DFT results

r²SCAN run on Cu1 Si2 Zr1 (P4/nmm, no. 129) finished: avg. Im ε_inter for λ from 800 to 2500 nm = 23
r²SCAN run on Pb2 Pt1 (I4/mcm, no. 140) finished: dNN(Pt–Pt) = 2.90 Å, Pt–Pb nearest-neighbor distance = 3.01 Å
r2SCAN+rVV10 run on thallium tetrachloroaluminate (Pnma, no. 62) finished: ΔEf = -1.70 eV per atom
r2SCAN+rVV10 run on C12H24N10O8Zn (P-1) finished: stiffness matrix element C44 = 3.5 GPa, stiffness matrix element C55 = 10.5 GPa, stiffness matrix element C66 = 9.0 GPa, stiffness matrix element C14 = 1.2 GPa, stiffness matrix element C15 = 5.2 GPa, stiffness matrix element C16 = 10.8 GPa
r²SCAN run on Ag1 F6 Zr1 (P-1, no. 2) finished: Zr–F nearest-neighbor distance = 1.98 Å, Ag–F nearest-neighbor distance = 2.11 Å
HSE run on Ni4 Pd1 Pt1 (C2/m, no. 12) finished: calculated band-gap energy = 0.00 eV
r2SCAN+rVV10 run on C13H20Br2O5 (P1, no. 1) finished: H–O nearest-neighbor distance = 0.97 Å, C–H nearest-neighbor distance = 1.09 Å, C–O nearest-neighbor distance = 1.22 Å, C–Br nearest-neighbor distance = 1.96 Å
r²SCAN run on Y2Fe6Ge3 (P-62m) finished: DOS(EF) = 0.55 per eV per atom